DFT results

the reaction HCOOH* → COOH* + H* on Ir(111) precovered with 3.9 CO per nm², 1.03 nm² cell by harmonic transition-state theory on RPBE//rev-vdW-DF2 (remark: any barrier to entering the layer is left out) -> log10 of the reaction probability per collision from the gas (300 °C, if the layer doesn't block it) -13.8
the reaction IrCl(CO)3* → Ir(CO)3* + Cl* on Si-terminated IrSi(011) (axes b < a < c) precovered with 7.6 Si per nm², 1.57 nm² cell by harmonic transition-state theory on optB88-vdW//rev-vdW-DF2 (remark: the same calculation in rev-vdW-DF2 missed its lab check on clean surfaces' barriers; no saddle, as the path falls straight to the products; may be too fast, as any rise to the separated fragments isn't counted) -> log10 of the reaction probability per collision from the gas (300 °C) 0.0
dmpd (2,4-dimethylpentadienyl) H-loss step Ru(dmpd)2* → Ru(CH3C(CH2)CHC(CH2)CH2)(dmpd)* + H* on Ru(10-15) precovered with 5.9 CO per nm², 1.69 nm² cell, dmpd: 2,4-dimethylpentadienyl by harmonic transition-state theory on optB88-vdW//rev-vdW-DF2 (remark: the same calculation in rev-vdW-DF2 missed its lab check on clean surfaces' barriers; any barrier to entering the layer is left out; may be too fast, as any rise to the separated fragments isn't counted) -> log10 of the reaction probability per collision from the gas (300 °C, if the layer doesn't block it) 0.0
elementary step (CH3)3CNH2* → (CH3)3CNH* + H* over Mo(110) in the presence of 1.7 adsorbed PhEt molecules per nm², 1.75 nm² cell, PhEt: ethylbenzene by harmonic transition-state theory on RPBE//rev-vdW-DF2 (remark: the barrier may be too high, as the path starts above the reactants' lowest state; the layer rearranges into a higher form than its reference, and a lower one may exist; the search may have missed a lower arrangement of the layer; any barrier to entering the layer is left out; may be too fast, as any rise to the separated fragments isn't counted) -> log10 of the reaction probability per collision from the gas (300 °C, if the layer doesn't block it) -14.5
TiSi2(111) surface reaction SiH3CH3* → SiH2CH3* + H* (C54 structure, Si-terminated slab, 10.3 at./nm² of preadsorbed Cl), in-plane cell area 1.36 nm² by harmonic transition-state theory on r2SCAN+rVV10//rev-vdW-DF2 (remark: the same calculation in rev-vdW-DF2 missed its lab check on clean surfaces' barriers; the layer has a lower arrangement that the search missed; the barrier may be too high, as the path starts above the reactants' lowest state; the surface itself rearranges; counts from the reactant's rearranged layer; the top may be too high, as its layer is in a higher form than the reactant's; may include a further rebuilding of the surface) -> log10 of the reaction probability per collision from the gas (300 °C, if the layer doesn't block it) -15.5
RhCl3(a) → RhCl2(a) + Cl(a) on the Rh(111) surface with a preadsorbed silicon density of 9.9 atoms/nm², in-plane cell area 1.01 nm² by harmonic transition-state theory on r2SCAN+rVV10//rev-vdW-DF2 (remark: the same calculation in rev-vdW-DF2 missed its lab check on clean surfaces' barriers; the slab's lower magnetic state isn't used; may be too fast, as any rise to the separated fragments isn't counted) -> log10 of the reaction probability per collision from the gas (300 °C) 0.0
Br transfer to the surface (TaBr5* → TaBr4* + Br*) on the Si-terminated TaSi2(10-12) slab with a preadsorbed H layer of 13.8 atoms nm⁻², in-plane cell area 1.53 nm² by harmonic transition-state theory on r2SCAN+rVV10//rev-vdW-DF2 (remark: the same calculation in rev-vdW-DF2 missed its lab check on clean surfaces' barriers; any barrier to entering the layer is left out; may be too fast, as any rise to the separated fragments isn't counted) -> log10 of the reaction probability per collision from the gas (300 °C, if the layer doesn't block it) -1.5
Si3H8* → SiH3SiH2SiH2* + H* on Br-precovered, Si-terminated tetragonal MoSi2(112) (6.5 Br/nm²), in-plane cell area 1.24 nm² by harmonic transition-state theory on r2SCAN+rVV10//rev-vdW-DF2 (remark: the same calculation in rev-vdW-DF2 missed its lab check on clean surfaces' barriers; the layer has a lower arrangement that the search missed; the surface itself rearranges; the layer rearranges into a higher form than its reference, and a lower one may exist) -> log10 of the reaction probability per collision from the gas (300 °C, if the layer doesn't block it) -10.2